DFT results

HgTlSb [P63/mmc] / r2SCAN+rVV10 / E_form: 0.1 eV per atom
CaSnN2 [P63/mmc] / DFT (r2SCAN) / E_form: -0.6 eV per atom
TlTaO3 [Fd-3m] / DFT (r2SCAN) / E_form: -2.5 eV per atom
Pb3Br4Cl10 [C2/m] / r2SCAN+rVV10 / E_form: -0.8 eV per atom
Ti5AlC3H [P3m1] / r2SCAN+rVV10 / E_form: -0.8 eV per atom
AuGa9 [R32] / DFT (r2SCAN) / E_form: 0.1 eV per atom
TlF [Fm-3m] / rev-vdW-DF2 / E_form: -1.7 eV per atom; vs experiment: formation enthalpy -326 kJ/mol, or -1.69 eV/atom (NaCl type)
L11 PtCu [R-3m] / r2SCAN+rVV10 / E_form: -0.2 eV per atom
germanous chloride (GeCl2) [P-3m1] / r2SCAN+rVV10 / E_form: -0.9 eV per atom
LaCo2H6 [Cmmm] / DFT (r2SCAN) / E_form: -0.4 eV per atom
Sc2TcIn [Fm-3m] / DFT (r2SCAN) / E_form: -0.4 eV per atom
SrCaTi2O6 [Pmn21], spin-paired calculation / DFT (r2SCAN) / E_form: -3.4 eV per atom
YBiWO6 [C2] / DFT (r2SCAN) / E_form: -2.5 eV per atom
AgSbP2Se6 [R3] / r2SCAN+rVV10 / E_form: -0.2 eV per atom
KPd2H4 [I4/mmm] / r2SCAN+rVV10 / E_form: 0.0 eV per atom
Li3PtH3 [P4/mmm] / DFT (r2SCAN) / E_form: -0.5 eV per atom